Simulation summary

* (10-1)-oriented CaO2 surface (C2/c, monoclinic): r2SCAN surface energy 0.55 J/m²
* (110)-oriented Ca12Be17O29 surface (F-43m, cubic): r2SCAN surface energy 1.56 J/m²
* (100)-oriented Hf2Co2Zn surface (P4/mbm, tetragonal): r2SCAN surface energy 1.91 J/m²
* AgMnBr4 (P21/c), (11-1) surface: r2SCAN+rVV10 surface energy 0.27 J/m²
* Ta7Nb8TlC16 (P-1), (301) surface: r2SCAN surface energy 1.51 J/m²
* (110)-oriented Ca2AgZn surface (P4/mmm, tetragonal): r2SCAN+rVV10 surface energy 0.81 J/m²
* (11-20)-oriented Hf9Re4O3 surface (P6_3/mmc, hexagonal): r2SCAN+rVV10 surface energy 2.48 J/m²
* (120)-oriented Zn2GaAsN4 surface (Pmn2_1, orthorhombic): r2SCAN surface energy 1.41 J/m²